Simulation summary

crystal	case	theory	mean lateral stress (at the highest normal stress, tension positive) [GPa]	shear stress on the boundary plane (at the highest normal stress) [GPa]
Σ3 (111)[11̄0] STGB in fcc Ag	tension normal to the boundary at 0 K, lateral lattice fixed, 12-site bicrystal, minimum width 2.9 Å, boundary spacing 14 Å, 450 eV cutoff	DFT-r2SCAN	6.2	0.0
bcc W, Σ3 (112)[11̄0] symmetric tilt GB	tension normal to the boundary at 0 K, lateral lattice fixed, 20-site bicrystal, minimum width 2.7 Å, boundary spacing 13 Å, 450 eV cutoff	DFT-r2SCAN	31.2	0.0